According to WC, Na5LiS6 in Amm2 (+2.4% biaxial strain in the (010) plane) has an effective mass of electrons of 0.36 m0.
According to PBE, rhombohedral Mg2ZrSiO6 in R3, rhombohedral has an effective mass of electrons of 0.95 m0.
At the PBE level, Zr2SiN4 in Imma shows an effective mass of electrons of 0.36 m0.
According to PBE, orthorhombic Ba3CdSn4O12 in Pmm2, orthorhombic has an effective mass of electrons of 0.24 m0.
According to PBE, a two-dimensional crystal of GaTe has an effective mass of electrons of 0.28 m0.
According to PBEsol, trigonal Ga3AlN4 in P3m1, trigonal (biaxially strained by +0.5% in the (0001) plane) has an effective mass of electrons of 0.22 m0.
According to PBE+D3(BJ), cubic SrSe in Fm-3m, cubic (strained +3.6% in shear between [001] and [110]) (remark: doubtful) has an effective mass of electrons of 0.37 m0.
According to PBE, rhombohedral NaLiNb2O6 in R3, rhombohedral (biaxially strained by -1.6% in the (11-20) plane) has an effective mass of electrons of 1.05 m0.
At the LDA level, trigonal Al4SbAs3 in P3m1, trigonal shows an effective mass of electrons of 0.15 m0.
At the PBEsol level, orthorhombic Pb3F5I in Cmc21, orthorhombic (pressure: 4.5 GPa) (remark: doubtful) shows an effective mass of electrons of 0.75 m0.
At the PBEsol level, monoclinic Th2N2BrCl in P21/m, monoclinic (biaxially strained by +1.5% in the (001) plane) shows an effective mass of electrons of 0.67 m0.
According to r2SCAN, orthorhombic Al2PAs in Pmn21, orthorhombic (remark: doubtful) has an effective mass of electrons of 0.32 m0.
At the PBE level, tetragonal SrPbTi2O6 in P4/mmm, tetragonal (remark: doubtful) shows an effective mass of electrons of 0.65 m0.
According to r2SCAN, MgGeN2 in P3m1 has an effective mass of electrons of 0.16 m0.
At the PBEsol level, orthorhombic TaVO5 in Pmn21, orthorhombic (using the TaNbO5 cell parameters) (remark: doubtful) shows an effective mass of electrons of 6.67 m0.
At the PBEsol level, monoclinic Ba3CdF8 in Pm, monoclinic shows an effective mass of electrons of 0.65 m0.